Computed values

Within DFT-r2SCAN, the (112̄0) face of B₂Ga₃NP₄ (R3m, no. 160) (3.4 Å film) is found to have a calculated smallest direct gap of 2.126 eV.

Within PET-OMat-S (machine-learned potential), a Fe dopant on a Ru site (Fe(Ru)) (8-fold site) in CoRu₃V₄ (P4/mmm, no. 123) (1 in 12) is found to have a substitution energy of 0.1 eV.

GaKSe₂ (C2/c, no. 15) was studied in GW (G₀W₀@r2SCAN), where its calculated widest gap near the Fermi level equals 3.886 eV and its calculated gap between filled and empty levels equals 3.886 eV.

Within DFT-r2SCAN, the (111) face of H₆Na₂Pd (Fm3̄m, no. 225) (8.3 Å film) is found to have an electron affinity of 2.3 eV.

Within r2SCAN+SOC, the (100) face of CCr₂Sc₂Si₂ (C2/m, no. 12) (4.2 Å film) is found to have a net magnetic moment of 0.9 μB/atom.

Within WC, CNSc₃Sn (P3̄m1, no. 164) is found to have a density of states within about 0.4 eV of the Fermi level of 0.351 states/eV per atom.

An Ir dopant on a Rh site (Ir(Rh)) (site 2 of 2) in P₂Rh₂Sr (P3₂21, no. 154) (1 in 12) was studied in DFT (LDA), where its calculated gap between filled and empty levels equals 0.121 eV.

CuNbPt (P6̄m2, no. 187) was studied in BEEF-vdW (remark: doubtful: it includes the strain energy of another functional's geometry), where its formation energy equals -0.3 eV/atom.